r²SCAN+U run on OsVF6 [R-3, no. 148] finished: mean atomic volume = 12.9 Å³ per atom
DFT (PBE) run on Sm2RhZn [Fm-3m] finished: mean atomic volume = 22.7 Å³ per atom
DFT (r2SCAN) run on HoAuSb [F-43m] (remark: 4f moments left out) finished: magnetic moment = 0.00 μ_B/atom
DFT (r2SCAN) run on CaCeTa2O8 [P2, no. 3], without spin polarization finished: formation energy = -3.36 eV per atom
DFT (PBE) run on Ca2Pr7Cu2Bi9 [P-3, no. 147] finished: mass density = 7.83 g/cm3, energy relative to the most stable decomposition products = 22 meV/atom, N(EF) = 0.17 per eV per atom
DFT (r2SCAN) run on GdMg8Cu [C2/m] finished: mean atomic volume = 22.6 Å³ per atom
DFT (PBE) run on RbGd3Cu2O6 [R-3m] finished: maximum local magnetic moment = 6.79 μ_B, μ_0M_s = 0.00 T, energy gain of the FM state over the most stable alternative spin configuration = -7 meV per magnetic atom
DFT (r2SCAN) run on FeThN2 [P4/mmm, no. 123], without spin polarization finished: mean atomic volume = 12.4 Å³ per atom
DFT (r2SCAN) run on Zr6Co16Ge7 [Fm-3m] finished: maximum local magnetic moment = 1.37 μ_B, μ_0M_s = 0.00 T, magnitude of the spin polarization at the Fermi level = 0.0 %, energy gain of the FM state over the most stable alternative spin configuration = -43 meV per magnetic atom
DFT (r2SCAN) run on LaPt4Cd [Cmmm, no. 65] finished: mean atomic volume = 19.5 Å³ per atom
HSEsol run on Cs2SnF6 [P-62m, no. 189] finished: mean atomic volume = 16.4 Å³ per atom
DFT (r2SCAN) run on NiPdIn2 [C2/m, no. 12] finished: formation energy = -0.35 eV per atom
hybrid DFT (HSE06) run on LiAs5O12 [P-31m, no. 162] finished: mass density = 5.11 g/cm3
PBE+U linear response, mean field run on RbFePdF6 [F-43m, no. 216], transition: Curie finished: MFA Curie temperature from linear-response Jij = 678 K
DFT (PBE) run on LuTa2B4 [Immm, no. 71] finished: mean atomic volume = 11.1 Å³ per atom
DFT (r2SCAN) run on alpha-quartz SiO2 finished: mass density = 2.63 g/cm3, atomisation energy per atom = 6.47 eV per atom; vs experimental value: density = 2.65 g/cm³ (β-quartz (low-temperature form, trigonal), 293 K), cohesive energy = 6.41 eV per atom (α-quartz)